## monoclinic V3Cr3W2 in C2, no. 5
DFT (r2SCAN) results
mean nearest-neighbour (NN) distance of vanadium for a coordination number of 8: 2.585 angstrom
mean nearest-neighbour (NN) distance of chromium for a coordination number of 8: 2.562 angstrom